{"formula": "alpha-quartz SiO2(0001) bearing 9.7 geminal silanol groups per square nanometer", "case": "surface O atom (bonded to H and Si, and to Hf of the adsorbate; donating an H bond to O; 0.1 Å above the adsorbate-free surface's top heavy atom) beside the adsorbed product of the step O-H* + HfCl4 → O-HfCl3* + HCl, coverage 0.70 per nm²", "xc": "r2SCAN on r2SCAN+rVV10 geometries", "remark": "the product may have lower forms", "ground-state QTAIM charge of O [e]": -1.50, "O Bader charge (core-hole state, incl. hole charge) [e]": -0.93}
{"formula": "hydroxylated monoclinic HfO2(001) surface (7.6 bridging OH/nm²)", "case": "O atom (in ClMoO2; bonded to Mo) of the adsorbed product of the step O-H* + MoO2Cl2 → O-MoO2Cl* + HCl, coverage 0.95 per nm²", "xc": "r2SCAN on r2SCAN+rVV10 geometries", "remark": "the product may have lower forms", "ground-state QTAIM charge of O [e]": -0.78, "O Bader charge (core-hole state, incl. hole charge) [e]": -0.51, "adsorbate Bader electron gain in the core-hole state (overstates charge transfer)": 0.41}